* amorphous InGaZnO4 (cooled at 3 K/ps), O atom (neighbours Ga at 1.91 Å (which has 5 O), In at 2.07 Å (5 O), In at 2.12 Å (5 O); 2.42 Å from the defect) at an O vacancy (charge +2; the missing O was bonded to 3 In and 1 Zn; nearest metals In at 2.2 Å, In at 2.3 Å, In at 2.6 Å, Zn at 2.7 Å and Ga at 3.1 Å): r2SCAN with half a core hole (remark: such values missed their lab check; a learned potential made the glass) O K-edge absorption onset shift relative to the same atom without the defect -0.24 eV, shift in the center of gravity of the O K-edge absorption relative to the same atom without the defect -0.30 eV